## the Σ77 (8-23)[11-2] symmetric tilt grain boundary in bcc W
LAK + Landauer transport results
remark: the same calculation in r2SCAN missed its lab check
specific resistance: 1.75 fΩ m²
mean electron reflection probability: 56.9 %
Landauer conductance per area: 0.3248 ×10¹⁵ S/m²

## CHCCHCH(C)O(ads) → CHCCH(ads) + CCHO(ads) on Mo(111)
r2SCAN+rVV10//rev-vdW-DF2 results
remark: not checked against measurements
reaction energy (each species adsorbed separately): -0.81 eV

## Cu interstitial in a-Zr2Al2O7, charge -1, Fermi level at mid-gap, mean over cells' lowest sites
DD-PBE0 on r2SCAN geometries results
remark: not checked against measurements; a learned potential made the glass; charge or spin leaves the guest in some cells; the glass settled further in some cells
solution energy (against a free Cu atom): 0.60 eV

## an O vacancy holding one H in amorphous In-Ga-Zn oxide (In:Ga:Zn = 1:4:1), mean over sites, Fermi level at the conduction band minimum, against ½O2 and ½H2
HISS results
remark: a learned potential made the glass; not checked against measurements; some of its traps are shallow in r2SCAN, and may ionise in a larger cell
formation energy (charge -1): 4.68 eV

## hydroxylated ZrO2(-111) in the monoclinic phase, with 4.5 bridging OH/nm², Mo(CO)6 adsorbed, 1.33 nm² cell
transition-state theory on ωB97M-V//r2SCAN+rVV10 results
remark: not checked against measurements
Arrhenius activation energy of molecular desorption (250 °C): 0.64 eV
log10 of the rate constant of molecular desorption in s⁻¹ (150 °C): 9.3
log10 of the rate constant of molecular desorption in s⁻¹ (250 °C): 10.8
log10 of the rate constant of molecular desorption in s⁻¹ (350 °C): 11.8
log10 of the rate constant of molecular desorption in s⁻¹ (450 °C): 12.5

## Cr(111)/w-Al0.75Sc0.25N(0001)/Cr(111) capacitor in short circuit, 8 cation planes thick, ordered alloy with zigzag chains of the rarer cation, bcc Cr strained to fit the film, abrupt single-domain model, planes counted from the interface that the polarization points away from
r2SCAN+rVV10 results
remark: not checked against measurements; the electrode is strained by up to 7.1%; an electrode reconstructed
density of states at the Fermi level in cation plane 7: 0.0056 per eV per cation
density of states at the Fermi level in cation plane 8: 0.042 per eV per cation

## diamond cubic silicon [Fd-3m], substitutional Mn, net spin 2 μB at charge +1 and 3 μB at charge 0
HSE results
remark: may be a broken-symmetry spin state
transition level above valence band (+1/0): 0.27 eV
transition level below conduction band (+1/0): 0.87 eV
lab value: Si (Fd-3m): defect level above the valence band = 0.34 eV (for Mn, donor 0/+, substitutional), defect level below the conduction band = 0.43 eV (for Mn, donor)

## unimolecular gas-phase decomposition of NiI(NH2) to NiI + NH2
ωB97M-V//ωB97X-D3(BJ) results
remark: not checked against measurements
bond dissociation energy at 0 K: 2.79 eV

## amorphous In-Zn-O with In:Zn = 1:1, O atom (bonded to 2 In and 2 Zn; 3.03 Å from the defect) at an O vacancy (charge +2; the missing O was bonded to 2 In and 1 Zn; nearest metals In at 2.1 Å, Zn at 2.2 Å, In at 2.3 Å, Zn at 2.9 Å and In at 2.9 Å)
r²SCAN results
remark: not checked against measurements; a learned potential made the glass; without the cell's charged background, about 0.2 eV higher per unit of positive charge; with the core hole its sign may differ
initial-state O 1s binding-energy shift (relative to its element's mean in the defect-free film): 0.53 eV
initial-state O 1s binding-energy shift (relative to the same atom without the defect): 0.46 eV

## rhodium metal [Fm-3m], P at an interstitial site, most stable site, P next to 6 Rh, P taken from P2 gas
RPBE on rescaled r2SCAN geometries results
remark: not checked against measurements
solution energy (without zero-point energy): -0.15 eV
solution energy (with zero-point energy from r2SCAN): -0.09 eV

## silicon (amorphous, hydrogenated, 10 at.% H, cell formula H12Si108), reaction Si-Si + H2 → Si-H + H-Si of one molecule with one Si-Si bond, mean over 3 typical bonds
PBE0-D3(BJ) on r2SCAN+rVV10 geometries results
remark: barely checked against measurements; a learned potential made the glass; probably about 0.2 eV too low, to judge by coupled cluster on molecules
activation barrier (from the molecule's lowest state beside the bond): 1.97 eV

## a-HfO2 with an OH site density of 6.7 sites/nm², dichlorobis(cyclopentadienyl)hafnium adsorbed on a full inhibitor layer of acetylacetone (enol) (bound by Hacac + OH* → C5H7O2* + H2O; 3.3 per nm²), 1.19 nm² cell, gas at 10 Pa
transition-state theory on r2SCAN+rVV10 results
remark: not checked against measurements; one patch of a glass that a learned potential made; with estimated vibrations
log10 of the equilibrium fractional coverage by the intact molecule, ignoring reactions (250 °C): -8.1

## free-standing monolayer WSe2 (2H) under 2% biaxial compression
dielectric-dependent range-separated hybrid r2SCAN results
theoretical band gap: 2.67 eV

## HfO2 in the polar orthorhombic Pca2_1 structure with Gd replacing 3.12% and Sc replacing 3.12% of the cations, charge-balanced by vacancies on 1.56% of the O sites, stress-free, one quasi-random Hf30GdScO63 cell
r2SCAN+rVV10 results
mean Born effective charge of Gd: 4.03 e
mean Born effective charge of Hf: 5.17 e
mean Born effective charge of Sc: 3.81 e
mean Born effective charge of O: -2.59 e

## gas-phase reaction Al(NMe2)3 + NH3 → Al(NH2)(NMe2)2 + HNMe2
transition-state theory on PBE0-D3(BJ) results
remark: not checked against measurements; the saddle lies below the separated products; the reactants first form a complex; the barrier from the reactants' complex may be much higher
log10 of the rate per molecule in s⁻¹ under 100 Pa of the co-reactant (200 °C): 6.7
log10 of the rate per molecule in s⁻¹ under 100 Pa of the co-reactant (300 °C): 6.1
log10 of the rate per molecule in s⁻¹ under 100 Pa of the co-reactant (400 °C): 5.6

## gaseous CHF3, name: trifluoromethane
r2SCAN-D4//ωB97X-D3(BJ) results
adiabatic ionization energy: 13.06 eV